When SnHf₂ [No. 139] (at the lattice parameters of Ti₂Sn) is calculated with r2SCAN, the density of electronic states g(E) within roughly 0.2 eV on either side of the Fermi level is 0.397 states/eV per atom, the average band velocity magnitude at E_F is 3.750 10⁵ m/s, the polarization-averaged intraband plasma energy is 3.057 eV, the free-carrier plasma energy in the ab plane is 2.723 eV, the ω_p ∥ c is 3.635 eV and the direction-averaged ρλ is 26.60 10⁻¹⁶ Ω m².

We ran PBEsol on Co₂CdP₂ [No. 139] and found that its density of electronic states g(E) within roughly 0.2 eV on either side of the Fermi level is 0.607 states/eV per atom.